Compound; Space group; Case; Functional; Remark; Calculated energy band gap [eV]; experiment
spinel CdIn2O4; Fd-3m; +1% biaxial strain in the (110) plane; HSE06; -; 2.45; -
ordered BCl₁.₅I₁.₅; Pm; -; r2SCANh; -; 4.07; -
AuFeI₄; I-4; -; rev-vdW-DF2; not the ground state; 0.00; -
GaNbO₄; P2₁2₁2; -; DD-r2SCANH; -; 4.16; -
AgHS; Aem2; +0.75% biaxial strain in the (100) plane; evGW0@PBEsol; -; 3.28; -
Ru₂NiPdP₂; P-4m2; -; HSE06; -; 0.00; -
HfNi₂Si₂; I4/mmm; under 5 GPa pressure; HSEsol; -; 0.00; -
BaTiP₂O₈; P-3m1; -; HSE12; -; 4.69; BaTiP2O8 (phase not stated): band gap = 3.8 eV (298 K)
BaBiPO₆; P312; -; AM05; -; 1.55; -
Hf₃Pt₂SSe₉; P3m1; +1% [1-100] uniaxial strain, lateral dimensions fixed; OFR2; -; 0.38; -
Au₂InAg₂Sb; P-4m2; -; HISS; -; 0.00; -
L10 MnPd; P4/mmm; -; HSE06; -; 0.00; -